Computed values

trigonal TaWMo2N4 (P-3m1, #164), under 6 GPa by PBEsol -> intrinsic resistivity at 300 K 13 μΩ-cm
orthorhombic NiAl2 (Cmcm, #63) by PBEsol -> intrinsic resistivity at 300 K 17 μΩ-cm
hexagonal Mo2P3 (P-6m2, #187) by r2SCAN -> intrinsic resistivity at 300 K 25 μΩ-cm
CaMgGa2Al (I-4m2) by r2SCAN -> intrinsic resistivity at 300 K 12 μΩ-cm